Computed values

When Al(CH₃)₂Cl* dissociation to Al(CH₃)Cl* + CH₃* on Ir-precovered IrAl(110) (Al/Ir termination, 15.6 Ir adatoms nm⁻²) (1.02 nm² cell) is calculated with harmonic transition-state theory on optB88-vdW//rev-vdW-DF2 (remark: the same calculation in rev-vdW-DF2 missed its lab check on clean surfaces' barriers; a bond is so stretched that an adsorbate may be little more than its pieces; an adsorbed state may be short-lived; it may split as it lands; may be too fast, as any rise to the separated fragments isn't counted; further bonds break past the saddle), the log10 of the forward rate constant in s⁻¹ (200 °C) is 12.2, the log10 of the forward rate constant in s⁻¹ (300 °C) is 12.4 and the log10 of the forward rate constant in s⁻¹ (400 °C) is 12.6. We ran harmonic transition-state theory on r2SCAN+rVV10//rev-vdW-DF2 on the reaction Cu(P(CH3)3)(Cp)* + O* → Cu(P(CH3)3)* + cyclo[CH(O)CHCHCHCH]* on Cu(111) (remark: the same calculation in rev-vdW-DF2 missed its lab check on barriers; only an estimate, as no saddle converged) and found that its log10 of the forward rate constant in s⁻¹ (200 °C, per site at unit coverages) is 5.2, its log10 of the forward rate constant in s⁻¹ (300 °C, per site at unit coverages) is 6.4, its log10 of the forward rate constant in s⁻¹ (400 °C, per site at unit coverages) is 7.2 and its log10 of the backward rate constant in s⁻¹ (300 °C, per site at unit coverages) is 11.7. We ran harmonic transition-state theory on optB88-vdW//rev-vdW-DF2 on the reaction Hf(HN(CH3)2)(N(CH3)2)2(NH2)* → Hf(N(CH3)2)2(NH2)* + HN(CH3)2* on Hf/N-terminated HfN(100) (remark: the same calculation in rev-vdW-DF2 missed its lab check on barriers; the barrier may be far too high, as the top wasn't joined to the reactant; no saddle, as the path falls straight to the products) and found that its log10 of the forward rate constant in s⁻¹ (200 °C) is 7.0, its log10 of the forward rate constant in s⁻¹ (300 °C) is 8.3, its log10 of the forward rate constant in s⁻¹ (400 °C) is 9.3 and its log10 of the backward rate constant in s⁻¹ (300 °C, per site at unit coverages) is 7.5. When the reaction NiCp2* → Ni(cyclo[CCHCHCHCH])(Cp)* + H* on Ni/Si-terminated NiSi(111) precovered with 7.8 Ni per nm² (1.54 nm² cell) is calculated with harmonic transition-state theory on rev-vdW-DF2 (remark: this method missed its lab check on clean surfaces' barriers; an adsorbate's ring lies on the surface, and has nearly left its metal; the barrier may be far too high, as the path may not begin at the reactant's lowest pose; may be too fast, as any rise to the separated fragments isn't counted), the log10 of the forward rate constant in s⁻¹ (200 °C) is 0.9, the log10 of the forward rate constant in s⁻¹ (300 °C) is 3.1 and the log10 of the forward rate constant in s⁻¹ (400 °C) is 4.7. When the conversion of adsorbed Ru(CO)₅ and adsorbed oxygen into adsorbed Ru(CO)₄ and adsorbed CO₂ on Ru(0001) is calculated with harmonic transition-state theory on rev-vdW-DF2 (remark: this method missed its lab check on barriers; a ligand is bound by another atom than usual; the barrier may be far too high, as the path may not begin at the reactant's lowest pose; the path's real top is probably higher; only an estimate, as no saddle converged), the log10 of the forward rate constant in s⁻¹ (200 °C, per site at unit coverages) is -4.0, the log10 of the forward rate constant in s⁻¹ (300 °C, per site at unit coverages) is -1.2, the log10 of the forward rate constant in s⁻¹ (400 °C, per site at unit coverages) is 0.8 and the log10 of the backward rate constant in s⁻¹ (300 °C, per site at unit coverages) is 9.2. We ran harmonic transition-state theory on rev-vdW-DF2 on the reaction CHCN* → CH* + CN* on Al-terminated NiAl(100) (remark: this method missed its lab check on barriers) and found that its log10 of the forward rate constant in s⁻¹ (200 °C) is -5.3, its log10 of the forward rate constant in s⁻¹ (300 °C) is -2.0, its log10 of the forward rate constant in s⁻¹ (400 °C) is 0.3 and its log10 of the backward rate constant in s⁻¹ (300 °C, per site at unit coverages) is -1.1. When the surface reaction cyclo[C(CH₃)CH₂CH₂CHCH]* → MeCpH* + H* over the (100) facet of Rh (MeCpH: 1-methylcyclopentadiene) is calculated with harmonic transition-state theory on optB88-vdW//rev-vdW-DF2 (remark: the same calculation in rev-vdW-DF2 missed its lab check on barriers), the log10 of the forward rate constant in s⁻¹ (200 °C) is 10.3, the log10 of the forward rate constant in s⁻¹ (300 °C) is 10.7, the log10 of the forward rate constant in s⁻¹ (400 °C) is 11.0 and the log10 of the backward rate constant in s⁻¹ (300 °C, per site at unit coverages) is 6.3. We ran harmonic transition-state theory on optB88-vdW//rev-vdW-DF2 on the reaction Ru(dmbd)(CO)3* → Ru(CH3C(CH)C(CH2)CH3)(CO)3* + H* on Al/Ru-terminated RuAl(110) (dmbd: 2,3-dimethylbutadiene) (remark: the same calculation in rev-vdW-DF2 missed its lab check on barriers) and found that its log10 of the forward rate constant in s⁻¹ (200 °C) is 11.0, its log10 of the forward rate constant in s⁻¹ (300 °C) is 11.5, its log10 of the forward rate constant in s⁻¹ (400 °C) is 11.8, its log10 of the backward rate constant in s⁻¹ (300 °C, per site at unit coverages) is 1.6 and its log10 of the reaction probability per collision from the gas (300 °C) is 0.0. We ran harmonic transition-state theory on r2SCAN+rVV10//rev-vdW-DF2 on the elementary step cyclo[C(CH₃)CH(SiI₂)CHCHCH]* → cyclo[C(CH₃)CH(SiI)CHCHCH]* + I* on ScSi(010) (Sc/Si termination, lattice parameters c < a < b) (remark: the same calculation in rev-vdW-DF2 missed its lab check on barriers) and found that its log10 of the forward rate constant in s⁻¹ (200 °C) is 11.9, its log10 of the forward rate constant in s⁻¹ (300 °C) is 12.1 and its log10 of the forward rate constant in s⁻¹ (400 °C) is 12.2. We ran harmonic transition-state theory on optB88-vdW//rev-vdW-DF2 on the reaction Al(CH3CH(CH2)CH3)(dmap)* → Al(CH3CH(CH2)CH3)* + dmap* on Al/Cu-terminated η2-CuAl(001) (axes b < c < a) (dmap: 1-dimethylamino-2-propoxide) (remark: the same calculation in rev-vdW-DF2 missed its lab check on barriers; DFT didn't follow the whole path) and found that its log10 of the forward rate constant in s⁻¹ (200 °C) is -1.8, its log10 of the forward rate constant in s⁻¹ (300 °C) is 0.8, its log10 of the forward rate constant in s⁻¹ (400 °C) is 2.6 and its log10 of the backward rate constant in s⁻¹ (300 °C, per site at unit coverages) is 4.1. When CHCHCHCC(ads) → CHCHCC(ads) + CH(ads) on Ni₂Al₃(10-11) with Al termination is calculated with harmonic transition-state theory on optB88-vdW//rev-vdW-DF2 (remark: the same calculation in rev-vdW-DF2 missed its lab check on barriers), the log10 of the forward rate constant in s⁻¹ (200 °C) is -2.6, the log10 of the forward rate constant in s⁻¹ (300 °C) is 0.2, the log10 of the forward rate constant in s⁻¹ (400 °C) is 2.1 and the log10 of the backward rate constant in s⁻¹ (300 °C, per site at unit coverages) is -5.9. When the reaction Ni(Cp)* → Ni(cyclo[CCHCHCHCH])* + H* on Si-terminated NiSi2(111) precovered with 15.6 Ni per nm² (1.15 nm² cell) is calculated with harmonic transition-state theory on r2SCAN+rVV10//rev-vdW-DF2 (remark: the same calculation in rev-vdW-DF2 missed its lab check on clean surfaces' barriers), the log10 of the forward rate constant in s⁻¹ (200 °C) is 4.6, the log10 of the forward rate constant in s⁻¹ (300 °C) is 5.9, the log10 of the forward rate constant in s⁻¹ (400 °C) is 6.9 and the log10 of the backward rate constant in s⁻¹ (300 °C, per site at unit coverages) is 12.0.